{"formula": "decomposition of adsorbed HCOOH to adsorbed HCO and adsorbed OH on Mo(110) with 10.7 preadsorbed F atoms per nm²", "case": "cell cross-section 1.12 nm^2", "xc": "rev-vdW-DF2", "remark": "this method missed its lab check on clean surfaces' barriers; the layer has a lower arrangement that the search missed; the barrier may be too high, as the path starts above the reactants' lowest state; the layer rearranges into a higher form than its reference, and a lower one may exist; any barrier to entering the layer is left out", "transition-state energy referenced to the vapor-phase reactant [eV]": -0.89}
{"formula": "reaction Ru(EtCp)(dmpd)* → Ru(cyclo[C(CHCH3)CHCHCHCH])(dmpd)* + H* on Ru(0001) precovered with 0.6 (EtCp) per nm²", "case": "1.59 nm² cell, dmpd: 2,4-dimethylpentadienyl", "xc": "rev-vdW-DF2", "remark": "this method missed its lab check on clean surfaces' barriers; any barrier to entering the layer is left out", "transition-state energy referenced to the vapor-phase reactant [eV]": -0.88}
{"formula": "decomposition of adsorbed (CH3)2NNH2 to adsorbed N(CH3)2 and adsorbed NH2 on Rh(111) with 6.0 preadsorbed N atoms per nm²", "case": "cell cross-section 1.01 nm^2", "xc": "r2SCAN+rVV10//rev-vdW-DF2", "remark": "the same calculation in rev-vdW-DF2 missed its lab check on clean surfaces' barriers; the layer has a lower arrangement that the search missed; the layer rearranges into a higher form than its reference, and a lower one may exist; any barrier to entering the layer is left out; the slab's lower magnetic state isn't used", "transition-state energy referenced to the vapor-phase reactant [eV]": -1.23}
{"formula": "reaction HiPr-amd* → iPr-amd* + H* on Al/Co-terminated CoAl(110)", "case": "HiPr-amd: N,N'-diisopropylacetamidine, iPr-amd: N,N'-diisopropylacetamidinate", "xc": "RPBE//rev-vdW-DF2", "transition-state energy referenced to the vapor-phase reactant [eV]": 1.28}
{"formula": "reaction Ti(CH3CH(CH3)O)4* → Ti(CH3CH(CH3)O)3* + CH3CH(CH3)O* on Si-terminated C54-TiSi2(111) precovered with 17.6 Ti per nm²", "case": "cell cross-section 1.82 nm^2", "xc": "rev-vdW-DF2", "remark": "this method missed its lab check on clean surfaces' barriers; only an estimate, as no saddle converged", "transition-state energy referenced to the vapor-phase reactant [eV]": -5.11, "transition-state energy relative to that on the clean surface, both referenced to the gas phase [eV]": -4.59}
{"formula": "the reaction Cu(acac)2* → Cu(acac)* + acac* on Al-terminated θ-CuAl2(001) precovered with 5.5 CH3 per nm²", "case": "1.83 nm² cell, acac: acetylacetonate", "xc": "r2SCAN+rVV10//rev-vdW-DF2", "remark": "the same calculation in rev-vdW-DF2 missed its lab check on clean surfaces' barriers; the saddle has no imaginary mode on a rigid slab; the surface itself rearranges; the layer rearranges into a higher form than its reference, and a lower one may exist", "transition-state energy referenced to the vapor-phase reactant [eV]": -3.24}
{"formula": "the reaction Ir(MeCp)(chd)* → Ir(cyclo[C(CH2)CHCHCHCH])(chd)* + H* on Ir(111) precovered with 5.0 O per nm²", "case": "1.61 nm² cell, chd: 1,3-cyclohexadiene", "xc": "r2SCAN+rVV10//rev-vdW-DF2", "remark": "the same calculation in rev-vdW-DF2 missed its lab check on clean surfaces' barriers; any barrier to entering the layer is left out", "transition-state energy referenced to the vapor-phase reactant [eV]": -1.03}
{"formula": "CH3CHCH2* → CH3CHCH* + H* on Al/Ni-terminated NiAl(110)", "xc": "RPBE//rev-vdW-DF2", "transition-state energy referenced to the vapor-phase reactant [eV]": 1.29}
{"formula": "reaction HCl* → Cl* + H* on Si-terminated tetragonal MoSi2(112) precovered with 3.2 Cl per nm²", "case": "cell cross-section 1.24 nm^2", "xc": "RPBE//rev-vdW-DF2", "remark": "any barrier to entering the layer is left out", "transition-state energy referenced to the vapor-phase reactant [eV]": 0.41}
{"formula": "dissociation of adsorbed CH3CHCH2 into adsorbed CH3CCH2 and H on Cu(111)", "xc": "RPBE//rev-vdW-DF2", "transition-state energy referenced to the vapor-phase reactant [eV]": 1.81}